First-principles data

r2SCAN+rVV10 shifted to the HSE06 gap predicts that C₈H₁₄N₄NiO₈ [C2/c] has a refractive index at long wavelengths of 1.76, an electronic permittivity of 3.09, a refractive index at 589 nm of 1.79, a birefringence at long wavelengths of 0.346, a birefringence at 589 nm of 0.383 and a Abbe number of 31.
r2SCAN+U+rVV10 shifted to the HSE06 gap gives HgMn₄Br₈ [R-3m] a refractive index at long wavelengths of 1.83, an electronic permittivity of 3.34, a refractive index at 589 nm of 1.88, a birefringence at long wavelengths of 0.019, a birefringence at 589 nm of 0.017 and a Abbe number of 23.
r2SCAN shifted to the HSE06 gap gives SmZnAsO [P4/nmm] a refractive index at long wavelengths of 2.95, an electronic permittivity of 8.73, a refractive index at 589 nm of 3.26, a birefringence at long wavelengths of 0.181, a birefringence at 589 nm of 0.292 and an onset of direct absorption at 1 per μm of 2.78 eV.
r2SCAN shifted to the HSE06 gap with spin–orbit coupling gives NaBiWO4(SO4) [I-4] a refractive index at long wavelengths of 2.02, an electronic permittivity of 4.10, a refractive index at 589 nm of 2.08, a birefringence at long wavelengths of 0.003, a birefringence at 589 nm of 0.001 and a Abbe number of 25.
r2SCAN shifted to the HSE06 gap predicts that Y₂CdF₈ [C2/m] has a refractive index at long wavelengths of 1.58, an electronic permittivity of 2.50, a refractive index at 589 nm of 1.59, a birefringence at long wavelengths of 0.032, a birefringence at 589 nm of 0.033 and a Abbe number of 90.
r2SCAN shifted to the HSE06 gap gives MgCr₂Se₄ [Fd-3m] a refractive index at long wavelengths of 2.80, an electronic permittivity of 7.84, a refractive index at 589 nm of 3.34, an onset of direct absorption at 1 per μm of 2.17 eV, a theoretical onset above band gap of 0.61 eV and an onset of direct absorption at 10 per μm of 2.44 eV.
r2SCAN shifted to the HSE06 gap gives TlSbF6 [R-3m] a refractive index at long wavelengths of 1.57, an electronic permittivity of 2.48, a refractive index at 589 nm of 1.59, a birefringence at long wavelengths of 0.015, a birefringence at 589 nm of 0.016 and a Abbe number of 43.
r2SCAN+rVV10 shifted to the HSE06 gap gives Na₂RaSnS₄ [I-42m] a refractive index at long wavelengths of 2.09, an electronic permittivity of 4.39, a refractive index at 589 nm of 2.18, a birefringence at long wavelengths of 0.004, a birefringence at 589 nm of 0.005 and a Abbe number of 17.
r2SCAN shifted to the HSE06 gap predicts that normal spinel MgIn₂S₄ has a refractive index at long wavelengths of 2.37, an electronic permittivity of 5.59, a refractive index at 589 nm of 2.48, an onset of direct absorption at 1 per μm of 3.49 eV, a theoretical onset above band gap of 0.74 eV and an onset of direct absorption at 10 per μm of 4.17 eV.
r2SCAN+U shifted to the HSE06 gap gives LiFeW₂O₈ [C2/c] a refractive index at long wavelengths of 2.23, an electronic permittivity of 4.97, a refractive index at 589 nm of 2.31, a birefringence at long wavelengths of 0.134, a birefringence at 589 nm of 0.155 and a Abbe number of 19.
r2SCAN shifted to the HSE06 gap gives Ta₂Pd₃S₈ [Pbam] a refractive index at long wavelengths of 3.26, an electronic permittivity of 10.6, a refractive index at 589 nm of 3.95, a birefringence at long wavelengths of 0.201, a birefringence at 589 nm of 0.220 and an onset of direct absorption at 1 per μm of 1.64 eV.
r2SCAN shifted to the HSE06 gap gives Ba₂SrV₂O₈ [R3m] a refractive index at long wavelengths of 1.96, an electronic permittivity of 3.84, a refractive index at 589 nm of 2.00, a birefringence at long wavelengths of 0.022, a birefringence at 589 nm of 0.024 and a Abbe number of 33.